Simulation summary

β-BaP2O6
functional: r2SCAN shifted to the HSE06 gap
direct absorption edge (α = 1 μm⁻¹): 8.28 eV
theoretical absorption onset energy minus bandgap: 0.89 eV
direct absorption edge (α = 10 μm⁻¹): 9.01 eV
direct absorption coefficient at 589 nm: 0.00 per μm
ideal solar cell efficiency η (thickness L = 0.5 μm, direct absorption): 0.0 %

PbFe2Se4O12 in No. 1
functional: r2SCAN+U shifted to the HSE06 gap
direct absorption edge (α = 1 μm⁻¹): 3.32 eV
theoretical absorption onset energy minus bandgap: 0.09 eV
direct absorption edge (α = 10 μm⁻¹): 3.79 eV
direct absorption coefficient at 589 nm: 0.00 per μm
ideal solar cell efficiency η (thickness L = 0.5 μm, direct absorption): 2.1 %

YCoF5 in C2/c
functional: r2SCAN+U shifted to the HSE06 gap
direct absorption edge (α = 1 μm⁻¹): 6.59 eV
theoretical absorption onset energy minus bandgap: 1.45 eV
direct absorption edge (α = 10 μm⁻¹): 7.29 eV
direct absorption coefficient at 589 nm: 0.00 per μm
ideal solar cell efficiency η (thickness L = 0.5 μm, direct absorption): 0.0 %

VMgF6 in No. 5
functional: r2SCAN+U shifted to the HSE06 gap
direct absorption edge (α = 1 μm⁻¹): 3.47 eV
theoretical absorption onset energy minus bandgap: 0.24 eV
direct absorption edge (α = 10 μm⁻¹): 5.99 eV
direct absorption coefficient at 589 nm: 0.00 per μm
ideal solar cell efficiency η (thickness L = 0.5 μm, direct absorption): 1.0 %

UGdLi4O6 in No. 5
functional: r2SCAN+U shifted to the HSE06 gap
direct absorption edge (α = 1 μm⁻¹): 3.95 eV
theoretical absorption onset energy minus bandgap: 0.02 eV
direct absorption edge (α = 10 μm⁻¹): 5.54 eV
direct absorption coefficient at 589 nm: 0.00 per μm
ideal solar cell efficiency η (thickness L = 0.5 μm, direct absorption): 0.0 %

TiNpNa2O6 in No. 99
functional: r2SCAN shifted to the HSE06 gap
direct absorption edge (α = 1 μm⁻¹): 4.09 eV
theoretical absorption onset energy minus bandgap: 0.63 eV
direct absorption edge (α = 10 μm⁻¹): 4.20 eV
direct absorption coefficient at 589 nm: 0.00 per μm
ideal solar cell efficiency η (thickness L = 0.5 μm, direct absorption): 0.1 %

SnPbK2O4 in No. 31
functional: r2SCAN shifted to the HSE06 gap
direct absorption edge (α = 1 μm⁻¹): 3.73 eV
theoretical absorption onset energy minus bandgap: 0.03 eV
direct absorption edge (α = 10 μm⁻¹): 3.92 eV
direct absorption coefficient at 589 nm: 0.00 per μm
ideal solar cell efficiency η (thickness L = 0.5 μm, direct absorption): 0.4 %

Ti7Zr5O24 in No. 7
functional: r2SCAN shifted to the HSE06 gap
direct absorption edge (α = 1 μm⁻¹): 4.92 eV
theoretical absorption onset energy minus bandgap: 0.08 eV
direct absorption edge (α = 10 μm⁻¹): 5.05 eV
direct absorption coefficient at 589 nm: 0.00 per μm
ideal solar cell efficiency η (thickness L = 0.5 μm, direct absorption): 0.0 %

K2IF7 in No. 15
functional: r2SCAN shifted to the HSE06 gap
direct absorption edge (α = 1 μm⁻¹): 5.03 eV
theoretical absorption onset energy minus bandgap: 0.06 eV
direct absorption edge (α = 10 μm⁻¹): 5.06 eV
direct absorption coefficient at 589 nm: 0.00 per μm
ideal solar cell efficiency η (thickness L = 0.5 μm, direct absorption): 0.0 %

K8(H6TeO6)(P8O24)·2H2O in No. 2
functional: r2SCAN shifted to the HSE06 gap
direct absorption edge (α = 1 μm⁻¹): 6.21 eV
theoretical absorption onset energy minus bandgap: 0.19 eV
direct absorption edge (α = 10 μm⁻¹): 7.27 eV
direct absorption coefficient at 589 nm: 0.00 per μm
ideal solar cell efficiency η (thickness L = 0.5 μm, direct absorption): 0.0 %

C16H22N4NiO10S2 in No. 2
functional: r2SCAN+rVV10 shifted to the HSE06 gap
direct absorption edge (α = 1 μm⁻¹): 3.96 eV
theoretical absorption onset energy minus bandgap: 0.26 eV
direct absorption edge (α = 10 μm⁻¹): 4.35 eV
direct absorption coefficient at 589 nm: 0.00 per μm
ideal solar cell efficiency η (thickness L = 0.5 μm, direct absorption): 0.2 %

Al2H3P3O9 in No. 176
functional: r2SCAN shifted to the HSE06 gap
direct absorption edge (α = 1 μm⁻¹): 8.56 eV
theoretical absorption onset energy minus bandgap: 0.23 eV
direct absorption edge (α = 10 μm⁻¹): 8.74 eV
direct absorption coefficient at 589 nm: 0.00 per μm
ideal solar cell efficiency η (thickness L = 0.5 μm, direct absorption): 0.0 %

C13H7Cl2FO2 in P21
functional: r2SCAN+rVV10 shifted to the HSE06 gap
direct absorption edge (α = 1 μm⁻¹): 3.68 eV
theoretical absorption onset energy minus bandgap: 0.00 eV
direct absorption edge (α = 10 μm⁻¹): 4.23 eV
direct absorption coefficient at 589 nm: 0.00 per μm
ideal solar cell efficiency η (thickness L = 0.5 μm, direct absorption): 0.6 %

PtCu2Y2Ba3O10 in No. 12
functional: r2SCAN shifted to the HSE06 gap
direct absorption edge (α = 1 μm⁻¹): 3.55 eV
theoretical absorption onset energy minus bandgap: 0.07 eV
direct absorption edge (α = 10 μm⁻¹): 3.57 eV
direct absorption coefficient at 589 nm: 0.00 per μm
ideal solar cell efficiency η (thickness L = 0.5 μm, direct absorption): 0.9 %

PuY3Rb3O8 in No. 166
functional: r2SCAN shifted to the HSE06 gap
direct absorption edge (α = 1 μm⁻¹): 3.60 eV
theoretical absorption onset energy minus bandgap: 0.28 eV
direct absorption edge (α = 10 μm⁻¹): 6.04 eV
direct absorption coefficient at 589 nm: 0.00 per μm
ideal solar cell efficiency η (thickness L = 0.5 μm, direct absorption): 0.7 %

ZnS in No. 156
functional: r2SCAN shifted to the HSE06 gap
direct absorption edge (α = 1 μm⁻¹): 3.44 eV
theoretical absorption onset energy minus bandgap: 0.03 eV
direct absorption edge (α = 10 μm⁻¹): 4.67 eV
direct absorption coefficient at 589 nm: 0.00 per μm
ideal solar cell efficiency η (thickness L = 0.5 μm, direct absorption): 1.5 %

VScF7 in No. 63
functional: r2SCAN+U shifted to the HSE06 gap
direct absorption edge (α = 1 μm⁻¹): 5.58 eV
theoretical absorption onset energy minus bandgap: 1.92 eV
direct absorption edge (α = 10 μm⁻¹): 5.64 eV
direct absorption coefficient at 589 nm: 0.00 per μm
ideal solar cell efficiency η (thickness L = 0.5 μm, direct absorption): 0.1 %

K2CeO3 in C2/m
functional: r2SCAN shifted to the HSE06 gap
direct absorption edge (α = 1 μm⁻¹): 4.39 eV
theoretical absorption onset energy minus bandgap: 0.20 eV
direct absorption edge (α = 10 μm⁻¹): 4.52 eV
direct absorption coefficient at 589 nm: 0.00 per μm
ideal solar cell efficiency η (thickness L = 0.5 μm, direct absorption): 0.0 %

C20H24Cl4N2O4Pd in No. 2
functional: r2SCAN+rVV10 shifted to the HSE06 gap
direct absorption edge (α = 1 μm⁻¹): 3.11 eV
theoretical absorption onset energy minus bandgap: 0.17 eV
direct absorption edge (α = 10 μm⁻¹): 3.47 eV
direct absorption coefficient at 589 nm: 0.00 per μm
ideal solar cell efficiency η (thickness L = 0.5 μm, direct absorption): 3.5 %

Bi2Mo2O13Te2 in No. 2
functional: r2SCAN shifted to the HSE06 gap
direct absorption edge (α = 1 μm⁻¹): 3.89 eV
theoretical absorption onset energy minus bandgap: 0.08 eV
direct absorption edge (α = 10 μm⁻¹): 4.03 eV
direct absorption coefficient at 589 nm: 0.00 per μm
ideal solar cell efficiency η (thickness L = 0.5 μm, direct absorption): 0.1 %

CoTlSbCl6 in No. 149
functional: r2SCAN+U+rVV10 shifted to the HSE06 gap
direct absorption edge (α = 1 μm⁻¹): 3.42 eV
theoretical absorption onset energy minus bandgap: 0.21 eV
direct absorption edge (α = 10 μm⁻¹): 4.47 eV
direct absorption coefficient at 589 nm: 0.00 per μm
ideal solar cell efficiency η (thickness L = 0.5 μm, direct absorption): 1.1 %

VLiTe3O12 in No. 3
functional: r2SCAN shifted to the HSE06 gap
direct absorption edge (α = 1 μm⁻¹): 3.34 eV
theoretical absorption onset energy minus bandgap: 0.15 eV
direct absorption edge (α = 10 μm⁻¹): 3.62 eV
direct absorption coefficient at 589 nm: 0.00 per μm
ideal solar cell efficiency η (thickness L = 0.5 μm, direct absorption): 2.1 %

FeTi4P6O24 in No. 5
functional: r2SCAN+U shifted to the HSE06 gap
direct absorption edge (α = 1 μm⁻¹): 2.93 eV
theoretical absorption onset energy minus bandgap: 0.01 eV
direct absorption edge (α = 10 μm⁻¹): 4.20 eV
direct absorption coefficient at 589 nm: 0.00 per μm
ideal solar cell efficiency η (thickness L = 0.5 μm, direct absorption): 2.5 %

SrTlIO6 in No. 163
functional: r2SCAN shifted to the HSE06 gap
direct absorption edge (α = 1 μm⁻¹): 4.01 eV
theoretical absorption onset energy minus bandgap: 0.74 eV
direct absorption edge (α = 10 μm⁻¹): 4.67 eV
direct absorption coefficient at 589 nm: 0.00 per μm
ideal solar cell efficiency η (thickness L = 0.5 μm, direct absorption): 0.5 %